low quartz (SiO2), arsenic-nitrogen pair (As(Si)–N(O)), spin-1/2 center with charge +1 and roughly C1 symmetry / HSE06 / net spin on all the As atoms: 0.00 electrons / net spin on all the N atoms: 0.89 electrons / net spin on all the O atoms: 0.11 electrons / net spin on all the Si atoms: 0.00 electrons